r²SCAN run on KCdAs3O6 (P3c1) finished: magnetic moment = 0.00 μB/atom
r2SCAN+rVV10, averaged at 300 K run on Y4N2S3 (No. 12) finished: mean hole mass = 0.79 mₑ
HSE run on RbSb2(PO4)(SO4)2 (No. 2) finished: theoretical band gap = 5.58 eV
r²SCAN run on Rb2Sr(SeO3)2 (No. 166) finished: magnetic moment = 0.00 μB/atom
GGA-PBE run on KHfS2 (potassium hafnium sulfide) (No. 166) finished: formation energy = -1.47 eV/atom
r2SCAN+rVV10 run on Y8C3I9 (No. 12) finished: formation energy = -1.24 eV/atom
rev-vdW-DF2 run on SnAsI (No. 62) finished: formation energy = -0.18 eV/atom
GGA-PBEsol run on SrPd2Be2 intermetallic (No. 139) finished: volume = 16.6 Å³/atom
r2SCAN+rVV10 run on NaInGeTe4 (No. 82) finished: volume = 34.8 Å³/atom
isotropic Eliashberg theory in r2SCAN run on HfNbSi (hafnium niobium silicide) (No. 62) finished: superconducting temperature by isotropic Eliashberg theory in r2SCAN = 0.0 K
HSE06, of the electrons alone, at long wavelengths run on La(HF2)3 (No. 200) finished: birefringence = 0.000, refractive index = 1.510
r2SCAN+rVV10 run on CsPbClF2 (No. 99) finished: lowest optical vibration at Γ = 58 cm⁻¹, highest vibration at Γ, with the longitudinal shift = 307 cm⁻¹, mean frequency of the polar vibrations = 103 cm⁻¹